With r²SCAN, we obtain for the 16 O atoms (those within 4 Å of the defect) at an O vacancy holding two H (charge 0; as two H on metals; the missing O was bonded to 4 In; nearest metals In at 2.1 Å, In at 2.3 Å, In at 2.3 Å, In at 2.5 Å and Zn at 3.5 Å) in a-InGaZnO4 at a low density of 5.53 g/cm³ (remark: not checked against measurements; a learned potential made the glass; the structure isn't a minimum in HSE06) a mean initial-state O 1s core-level shift (CLS) in binding energy vs. the same atoms without the defect of -0.03 eV.